Simulation summary

## reaction Ni(CH2CHCH2)* → Ni* + CH2CHCH2* on Si-terminated NiSi2(111) precovered with 15.6 Ni per nm², lateral cell area: 1.15 nm²
rev-vdW-DF2 results
remark: the saddle has no imaginary mode on a rigid slab; DFT didn't follow the whole path
Ni-C distance in the transition state (breaking bond): 3.35 Å
net Bader charge on the adsorbate in the transition state: -0.62 e
zero-point correction to the forward barrier: -0.04 eV